| Compound | Space group | Case | Functional | Remark | Result |
|---|---|---|---|---|---|
| Ta3Nb3AsP5 | P1 | W substituting for Ta (next to 4 As and 2 P), 1 in 12 | PET-MAD-S 1.6 (machine-learned potential) | - | substitution energy E_sub 1.35 eV |
| CoFe2Pt3(010) surface | Cmmm | 11.4 Å film | EAM (force field) | - | surface energy 2.63 J/m2 |
| IrNdP | I41md | - | PBEsol+SOC | - | density of states N(E) averaged over approximately EF ± 0.2 eV 1.995 states/eV per atom; highest spin moment of any atom 2.897 μB; max. abs. orbital moment on a single atom 1.973 μB |
| Ag2GeHgS3Te | Cm | Te-site P (PTe), 1 in 4 | MS1 | doubtful: the moment doesn't fit the electron count, so bands are partly filled on this k-mesh | total spin magnetic moment of the cell 0.883 μB; highest spin moment of any atom 0.139 μB |
| tetragonal ZrOS | P4/nmm | neutral Zr vacancy, 24-atom cell | BLYP | doubtful: the moment doesn't fit the electron count, so bands are partly filled on this k-mesh | total spin magnetic moment of the cell 0.673 μB; highest spin moment of any atom 0.088 μB |
| Au5Cu3 | Cmmm | neutral Au vacancy (VAu) (site 2 of 3), 32-atom cell, Au-rich | r2SCAN+D4 | - | E_form 1.00 eV |
| AgCaGa4(110) surface | C2/m | 10.2 Å film | DFT (LDA) | - | density of states N(E) averaged over approximately EF ± 0.2 eV 0.395 states/eV per atom |
| Mg2Pd3Pt(010) surface | Cmmm | 6.1 Å film | DFT-r2SCAN | - | average nearest-neighbour interatomic distance 2.730 Å; geometric slab thickness excluding atomic radii 3.942 Å; shortest interatomic contact 2.730 Å |